Calculated properties

Crystal, Space group, System, Method, Remark, Result
diamond cubic Si, Fd3̄m, "Au–Ge complex (Au_Si–Ge_Si), charge 0, spin 3/2, about C3v symmetry, nucleus: Si with 4 Si at 2.36 Å, 5.94 Å from the atom with the most spin, mean of 6 alike", HSE06, the ground state is unsure; the isotropic part lacks core polarization, isotropic ²⁹Si hyperfine coupling a -7.32 MHz; axial ²⁹Si hyperfine coupling b (A∥ = a + 2b) -1.53 MHz
polar orthorhombic (Pca21) HfO₂ with Y on 6.25% of the cation sites and H on 3.12% of the anion sites, -, "zero stress, single Hf₃₀Y₂O₆₂H₂ SQS, single domain, axis 1 ∥ long axis, axis 3 ∥ P (fluorite reference)", PBEsol, not checked against measurements, piezoelectric constant e33 -1.28 C/m²; piezoelectric constant e31 -1.39 C/m²; piezoelectric constant e32 -1.35 C/m²; piezoelectric constant e15 -0.19 C/m²; piezoelectric constant e24 0.63 C/m²
magnesium oxide (MgO), Fm3̄m, "(111) surface plane, 17.0 Å thick slab, stepped cut, 5.93 × 5.93 Å surface cell, γ = 60°, Mg atom 2.16 Å below the topmost atom on one of the two faces", r2SCAN, may depend on the slab's thickness, Bader charge 1.65 e; shortest Mg-O distance 2.025 Å
uncovered (0001) face of ruthenium, -, "band of the up-and-down vibration of H bonded to three Ru (the higher in wavenumber of 2 such; 3 modes per cell) at the reacting site after the step SiH2* → SiH* + H* (earlier: SiH4 dissociates at its bond to H, then the fragment gives H to the face), supercell cross-section 1.0 nm²", rev-vdW-DF2, "such values missed their lab check in r2SCAN+rVV10; one H had left the Si atom beforehand, which the equation doesn't show; the product may have lower forms", harmonic wavenumber (intensity-weighted mean) 1184 cm-1
α-Al₂O₃(0001) hydroxylated to 15.3 bridging OH/nm², -, "reaction O-H* + O-Al(acac)2* → (O)2Al(acac)* + Hacac (later ligand exchange; following O-H* + Al(acac)3 → O-Al(acac)2* + Hacac; the grafted Al is bonded to one O and two OH of the surface), slab area 1.37 nm² per cell", r2SCAN+rVV10, -, "theoretical gap of the thin slab with its surface states (after the step, with any gaseous product gone) 2.94 eV"
hexagonal GeO₂, -, "Hf–H complex (Hf_Ge–Hᵢ), charge 0, spin 1/2, about C1 symmetry, nucleus: Hf with 4 O at 1.91 to 2.02 Å, part of the defect, 3.07 Å from the atom with the most spin", r2SCAN on HSE06 geometries, this charge is never the stable one; the isotropic part lacks core polarization, isotropic ¹⁷⁷Hf hyperfine coupling a 53.1 MHz; axial ¹⁷⁷Hf hyperfine coupling b (A∥ = a + 2b) 5.46 MHz
HfO2, Pca21, "Sc on Hf's site next to Ta on Hf's site, in its lowest form at each charge", HSE06, the supercell may bias an open shell's anisotropy; not checked against measurements, "slope of the formation energy with tensile biaxial strain in the (001) plane (charge -1, Fermi level at the valence band top) 28 meV/%; slope of the formation energy with tensile strain under uniaxial stress along [100] (charge -1, Fermi level at the valence band top) 40 meV/%"
solid Sr(C5Me5)2(thf)2, -, "molecular crystal, space group C2/c, 4 formula units per primitive cell", r2SCAN+rVV10//rev-vdW-DF2, the same calculation in rev-vdW-DF2 missed its lab check on differences between like compounds; melting and decomposition are ignored, log10 of the vapor pressure in Pa (25 °C) -13.3; log10 of the vapor pressure in Pa (225 °C) -0.5; log10 of the vapor pressure in Pa (275 °C) 1.3; log10 of the vapor pressure in Pa (325 °C) 2.7; sublimation temperature at a vapor pressure of 1 Torr 577 K
zincblende GaP, -, "N–O complex (N_P–O_P), charge 0, spin 1/2, about Cs symmetry, nucleus: P with 4 Ga at 2.36 Å, 6.02 Å from the atom with the most spin, mean of 2 alike", HSE06, the isotropic part lacks core polarization, isotropic ³¹P hyperfine coupling a 38.2 MHz; axial ³¹P hyperfine coupling b (A∥ = a + 2b) 4.85 MHz
β-Si₃N₄(101̄0) surface terminated with 4.5 NH₂ and 4.5 NH per nm², -, "band of the N-H stretch of hydrogen-bonded NH2 bonded to Hf and Si (one mode per cell) at the reacting site after the step N-H* + HfCl4 → N-HfCl3* + HCl, supercell cross-section 1.3 nm²", rev-vdW-DF2, the product may have lower forms, mean length of the stretching bonds 1.052 Å
layered hexagonal (held flat) GaN with Zn on 16.7% of the cation sites and Ti on 16.7% of the cation sites, -, "clamped to the wurtzite phase's (0001) plane at -2% biaxial strain, one quasi-random Ga32Zn8Ti8N48 cell", r2SCAN+rVV10, not checked against measurements, energy relative to the wurtzite film 519.4 meV per formula unit
SiC, F4̄3m, "substitutional N on the Si site at the Si-core 30° Shockley partial, Burgers vector 1/6⟨112⟩, line along ⟨110⟩, glide plane (111), core structure: glide set, with its core atoms paired along the line, one defect per 12.3 Å of line", HSE06 on r2SCAN geometries, the same calculation in r2SCAN missed its lab check in Si, "binding energy to the dislocation (positive if they attract, charge +1) 2.89 eV; binding energy to the dislocation (positive if they attract, charge 0) 3.28 eV"
α-AlF3, R-3c, Se on F's site, G0W0@r2SCAN + r2SCAN relaxation energies, an unsure finite-size correction; the host's gap may be too narrow; not converged with the cell's size; not checked against measurements, transition level above valence band (+3/+1) 4.85 eV
bare InAs(110) slab, -, "etch step Br2(g) → Br (on 1 As) + Br (on 1 In) (Br2 breaking its Br-Br bond), supercell cross-section 1.57 nm²", r2SCAN+rVV10, not checked against measurements, adsorption energy before reaction (negative if bound) -0.87 eV; reaction energy (from the separated reactants to the product) -2.46 eV
Ga/Al(100) (single adatom), -, -, r2SCAN+rVV10, -, energy change on exchange with a surface atom 0.343 eV
HfSiO₄, I4₁/amd, "La–P complex (La_Hf–P_Si), charge -1, spin 1/2, about C1 symmetry, nucleus: Si with 4 O at 1.62 to 1.63 Å, 3.29 Å from the atom with the most spin", r2SCAN on HSE06 geometries, this charge is never the stable one, net spin on the atom (in its Voronoi cell) 0.009 electrons
ScF3(100) at its fivefold site, -, "reaction Sc* + DME(g) → Sc(DME)* (DME = 1,2-dimethoxyethane) at a top Sc atom (originally bonded to 5 F), 1.62 nm² cell", HSE06-D3(BJ)//r2SCAN+rVV10, not checked against measurements; includes a rearrangement of the surface, reaction energy of the ligand's uptake -1.88 eV
V_Ga near the interface of Al₂O₃ with the As-terminated (001) face of In₀.₅Ga₀.₅As, -, "interface 2 (lower, As-terminated In₀.₅Ga₀.₅As (001) vs Al₂O₃), 2.4 Å into In₀.₅Ga₀.₅As, site with 4 As bonds", HSE06, one site in one model; one charge is only metastable; the defect moves or rebonds away from this site; not converged with the cell's size; this method missed its lab check, transition level above valence band of amorphous Al2O3 (-1/-2) 5.06 eV; transition level below conduction band of amorphous Al2O3 (-1/-2) 0.37 eV; transition level above valence band of In0.5Ga0.5As (-1/-3) 1.11 eV; transition level below conduction band of In0.5Ga0.5As (-1/-3) -0.59 eV; transition level above valence band of amorphous Al2O3 (-1/-3) 4.69 eV; transition level below conduction band of amorphous Al2O3 (-1/-3) 0.74 eV
intermediate in the aqueous oxidation of the Si-H bond of Si(OH)3-H by ClO⁻, -, "3 further explicit waters, etchant at 1 mol/L, multistep oxidation; at this point: adduct", ωB97M-V/SMD//B3LYP-D4, -, Si-H Wiberg bond order (bond to the leaving group) 0.77; intrinsic atomic orbital charge on the central Si 1.62 e; intrinsic atomic orbital charge on the leaving H -0.25 e
hydroxylated (101) face of α-cristobalite SiO₂ with 4.9 OH nm⁻² present as single silanols, -, "band of the O-H stretch of OH bonded to Si (2 modes per cell) at the reacting site after the step La-O-H* + HfCl4 → La-O-HfCl3* + HCl (earlier: LaCp3 binds at O-H and loses Cp as CpH, then H2O replaces the grafted group's Cp with OH, releasing CpH (twice)), supercell cross-section 1.6 nm²", rev-vdW-DF2, such values missed their lab check in r2SCAN+rVV10; the product may have lower forms, harmonic wavenumber (intensity-weighted mean) 3671 cm-1
amorphous In-Ga-Zn oxide (In:Ga:Zn = 10:1:1), -, "O atom (neighbours In at 2.09 Å (which has 5 O), In at 2.13 Å (5 O), In at 2.22 Å (6 O), In at 2.60 Å (6 O)), defect-free, quenched sample 6, 1 eV broadening, energy scale calibrated to ZnO's measured peak", r2SCAN with a full core hole, such values missed their lab check; a learned potential made the glass, onset of the O K-edge absorption (where the cross-section reaches 0.25 Mb) 531.15 eV; centroid of the O K-edge absorption (over 528 to 548 eV) 537.98 eV; peak energy of the O K-edge absorption (1st of 3 peaks) 532.3 eV; peak energy of the O K-edge absorption (2nd of 3 peaks) 535.0 eV; peak energy of the O K-edge absorption (3rd of 3 peaks) 538.3 eV
titanium silicide (TiSi₂), Fddd, Be in an interstitial position (Beᵢ), PBEsol on r2SCAN geometries, not checked against measurements, solution energy (against bulk Be) 0.99 eV
amorphous InGaO_x (In/Ga = 2/1), -, "O atom (bonded to 3 In and 1 Ga; 3.65 Å from the defect) at interstitial H (charge +1; as a hydroxyl; nearest metals In at 2.5 Å, In at 2.7 Å, In at 2.7 Å, In at 2.8 Å and In at 2.9 Å)", r2SCAN, "not checked against measurements; a learned potential made the glass; without the cell's charged background, about 0.2 eV higher per unit of positive charge; with the core hole its sign may differ", initial-state O 1s binding-energy shift (relative to its element's mean in the defect-free film) 0.21 eV; initial-state O 1s binding-energy shift (relative to the same atom without the defect) 0.19 eV
added Li atom in a-Ni₅₅W₄₅, -, "initially placed in the largest voids and relaxed, averaged over sites", RPBE on r2SCAN geometries, not checked against measurements; a learned potential made the glass; other atoms move most in some hops; some hops end in hardly any well, solution energy at the easiest hop's saddle (against bulk Li) 2.32 eV